Formula	System	Functional	Quadrupole coupling eQVzz/h of ¹¹B [MHz]	Field-gradient asymmetry η	Net spin on the atom (in its Voronoi cell) [electrons]	Net s spin on the atom (in its PAW sphere) [electrons]	Net p spin on the atom (in its PAW sphere) [electrons]
hexagonal BN	Be on the B site (BeB), at the measured lattice, charge 0, spin 1/2, about C2v symmetry, nucleus: B with 3 N at 1.41 to 1.47 Å, 3.95 Å from the atom with the most spin, mean of 2 alike	DFT-HSE06	3.70	0.22	-0.006	-0.001	-0.006